Simulation summary

Calculations on ordered SrHf₀.₅Ti₀.₅O₃ (space group Amm2, no. 38) (+2.4% axial strain in the [100] direction) with r²SCAN (remark: doubtful) yield a hole mass (harmonic mean over directions) of 1.464 m_e.
With LDA, we obtain for LiCaAlF₆ (LiCAF) ((0001)-plane biaxial strain: +1.5%) (remark: doubtful) a hole mass (harmonic mean over directions) of 7.135 m_e.
Calculations on rhombohedral LaAlO₃ with GGA-PBEsol (remark: doubtful) yield a hole mass (harmonic mean over directions) of 1.594 m_e.
Calculations on InGaO₃ (space group R3c, no. 161) ((11-20)-plane biaxial strain: +1.5%) with GLLB-SC (remark: doubtful) yield a hole mass (harmonic mean over directions) of 1.676 m_e.
Calculations on ordered Mg₀.₂₅Cd₀.₇₅Se (space group Amm2, no. 38) (constrained to the MgCd₃S₄ lattice) with WC yield a hole mass (harmonic mean over directions) of 0.292 m_e.
With GGA-PBE, we obtain for MgZn₅S₆ (space group Pmm2, no. 25) a hole mass (harmonic mean over directions) of 0.398 m_e.
Calculations on ordered Ge₁.₅Si₁.₅N₄ (space group R3, no. 146) ((0001)-plane biaxial strain: -3%) with GLLB-SC (remark: doubtful) yield a hole mass (harmonic mean over directions) of 1.522 m_e.
Calculations on ordered Mg₀.₅Hg₀.₅WO₄ (space group P2, no. 3) with GGA-PBE (remark: doubtful) yield a hole mass (harmonic mean over directions) of 1.711 m_e.